Calculated properties

Ni3AuSn2 in P6/mmm
functional: r2SCAN
calculated density: 10.14 g/cc
mean nearest-neighbor separation: 2.596 angstrom
lattice parameter a: 5.237 angstrom
c-axis lattice parameter: 4.211 angstrom
⟨dNN⟩ (Sn site, 9-fold coordination): 2.736 angstrom

Au5In4Bi in P3m1
functional: r²SCAN+SOC
remark: doubtful: it includes the strain energy of another functional's geometry
formation energy from the elements: -0.12 eV per atom